First-principles data

## monoclinic HfO2 [P21/c, monoclinic], Hf-site vanadium, net spin 0 μB at charge +1 and 1 μB at charge 0
DD-r2SCAN results
mass-weighted displacement ΔQ between charge states +1 and 0: 3.30 amu^½ Å
peak atomic displacement for the +1/0 charge-state pair: 0.30 Å